First-principles data

DFT-r2SCAN predicts that amorphous Ta16.9Al12La4.3O66.8 (remark: a learned potential made the glass) has a DC dielectric constant of 16.6.
r²SCAN with HSE06's shift gives amorphous Si27.3B7.3O65.5 (remark: a learned potential made the glass) a theoretical optical band gap (Tauc) of 8.29 eV and a n at 633 nm of 1.465.
r²SCAN+rVV10 predicts that amorphous germanium-arsenic-selenium-sulfur (36 at.% Ge, 6 at.% As, 49 at.% Se and 9 at.% S) (remark: a learned potential made the glass) has a density of 4.210 g/cm³, an E of 21.7 GPa, a mean coordination number of 2.75, an avg. bond length of 2.387 Å and an E_form of -0.172 eV/atom.
DFT-r2SCAN gives amorphous Si41.3O11.2N47.6 (remark: a learned potential made the glass) a DC dielectric constant of 7.90.
r²SCAN with HSE06's shift predicts that amorphous Si19.5Al12.8Zr3.2O64.5 (remark: a learned potential made the glass) has a theoretical optical band gap (Tauc) of 5.80 eV and a n at 633 nm of 1.583.
r²SCAN with HSE06's shift gives amorphous Ta24.9Al5.1O70 (remark: a learned potential made the glass) a theoretical optical band gap (Tauc) of 4.77 eV and a n at 633 nm of 2.029.
r²SCAN with HSE06's shift gives amorphous arsenic-antimony-selenium (22 at.% As, 5 at.% Sb and 73 at.% Se) (remark: a learned potential made the glass) a n at 1550 nm of 2.887.
DFT-r2SCAN gives amorphous Hf14.8Ta12.2Lu5.1O67.8 (remark: a learned potential made the glass) a DC dielectric constant of 17.4.
r²SCAN+rVV10 predicts that amorphous germanium-antimony-selenium (5 at.% Ge, 33 at.% Sb and 62 at.% Se) (remark: a learned potential made the glass) has a density of 5.041 g/cm³, an E of 20.0 GPa, an avg. bond length of 2.595 Å and an E_form of -0.193 eV/atom.
r²SCAN+rVV10 gives amorphous Si18.8Al11.2B6.2O63.8 (remark: a learned potential made the glass) a density of 2.358 g/cm³, an E of 70.7 GPa, an average cation coordination number of 3.88, an avg. bond length of 1.635 Å and an E_form of -2.92 eV/atom.
DFT-r2SCAN predicts that amorphous Al18.6Si13.9Y7.1O48.3N12.1 (remark: a learned potential made the glass) has an E_form of -2.764 eV/atom.
r²SCAN with HSE06's shift predicts that amorphous indium-silicon-selenium (7 at.% In, 14 at.% Si and 79 at.% Se) (remark: a learned potential made the glass) has a n at 1550 nm of 2.529.
DFT-r2SCAN predicts that amorphous Si oxynitride with 15% N (remark: a learned potential made the glass) has a DC dielectric constant of 4.50.
r²SCAN with HSE06's shift gives amorphous Si66Al24Ca10 oxynitride with 35% N (remark: a learned potential made the glass) a theoretical optical band gap (Tauc) of 5.35 eV and a n at 633 nm of 1.720.
DFT-r2SCAN predicts that amorphous SiN:H (36 at.% Si, 37 at.% N and 27 at.% H, 2.754 g/cc) (remark: a learned potential made the glass) has a DC dielectric constant of 9.04.
DFT-r2SCAN gives amorphous Hf27La4.2Lu3.5O65.4 (remark: a learned potential made the glass) a DC dielectric constant of 18.3.
r²SCAN+rVV10 gives amorphous Si88Zr12 oxynitride with 46% N (remark: a learned potential made the glass) a density of 3.156 g/cm³, an E of 153 GPa, an average cation coordination number of 4.25, an avg. bond length of 1.770 Å and an E_form of -2.07 eV/atom.
r²SCAN with HSE06's shift gives amorphous germanium-antimony-selenium-sulfur (12 at.% Ge, 26 at.% Sb, 13 at.% Se and 49 at.% S) (remark: a learned potential made the glass; this method failed a lab check: Tauc gap, between like materials) a theoretical optical band gap (Tauc) of 2.06 eV.
r²SCAN with HSE06's shift predicts that amorphous Si57Y30Al13 oxide (remark: a learned potential made the glass) has a theoretical optical band gap (Tauc) of 6.47 eV and a n at 633 nm of 1.675.
DFT-HSE06 predicts that amorphous Si37La36Al20Ta7 oxide (remark: a learned potential made the glass) has a theoretical gap with tail states of 5.52 eV.
r²SCAN with HSE06's shift predicts that amorphous Zn20.3Ge7.9W7.5Sn1.9O62.4 (remark: a learned potential made the glass) has a theoretical optical band gap (Tauc) of 3.89 eV and a n at 633 nm of 1.914.
r²SCAN+rVV10 gives amorphous arsenic-selenium-sulfur (31 at.% As, 26 at.% Se and 43 at.% S) (remark: a learned potential made the glass) a density of 3.483 g/cm³, an E of 14.4 GPa, a mean coordination number of 2.30, an avg. bond length of 2.303 Å and an E_form of -0.0192 eV/atom.
DFT-r2SCAN gives iron-nickel-boron glass (46 at.% Fe, 41 at.% Ni and 13 at.% B) (remark: a learned potential made the glass) a density of 7.967 g/cm³, a mean coordination number of 12.3, an avg. bond length of 2.476 Å and an E_form of 0.0104 eV/atom.
r²SCAN with HSE06's shift gives amorphous silver-germanium-antimony-selenium (15 at.% Ag, 15 at.% Ge, 20 at.% Sb and 50 at.% Se) (remark: a learned potential made the glass; this method failed a lab check: Tauc gap, between like materials) a theoretical optical band gap (Tauc) of 0.965 eV.
DFT-r2SCAN gives amorphous Si22.2K11.6Na10.7O55.6 (remark: a learned potential made the glass) a DC dielectric constant of 6.52.
r²SCAN with HSE06's shift predicts that amorphous germanium-arsenic-antimony-tellurium (35 at.% Ge, 15 at.% As, 5 at.% Sb and 45 at.% Te) (remark: a learned potential made the glass; this method failed a lab check: Tauc gap, between like materials) has a theoretical optical band gap (Tauc) of 0.521 eV.
r²SCAN+rVV10 gives amorphous Hf19.1Zr11.9Ta2O67 (remark: a learned potential made the glass) a density of 7.934 g/cm³, an E of 135 GPa, an average cation coordination number of 6.40, an avg. bond length of 2.107 Å and an E_form of -3.65 eV/atom.
r²SCAN+rVV10 predicts that amorphous Ge3Te5S2 (remark: a learned potential made the glass) has a density of 4.773 g/cm³, an E of 19.7 GPa, a mean coordination number of 2.62, an avg. bond length of 2.538 Å and an E_form of -0.0377 eV/atom.
r²SCAN with HSE06's shift predicts that amorphous As2TeSe (remark: a learned potential made the glass; this method failed a lab check: Tauc gap, between like materials) has a theoretical optical band gap (Tauc) of 1.01 eV.
DFT-HSE06 gives amorphous germanium-silicon-arsenic-tellurium-selenium (18 at.% Ge, 15 at.% Si, 27 at.% As, 32.8 at.% Te and 7.2 at.% Se) (remark: a learned potential made the glass) a theoretical Eg excluding tail states of 1.57 eV.
DFT-r2SCAN predicts that amorphous Si3Te5Se2 (remark: a learned potential made the glass) has a DC dielectric constant of 9.98.
r²SCAN+rVV10 predicts that amorphous Al17Si11.3Y9.4O62.3 (remark: a learned potential made the glass) has a density of 3.466 g/cm³, an E of 103 GPa, an average cation coordination number of 4.85, an avg. bond length of 1.939 Å and an E_form of -3.31 eV/atom.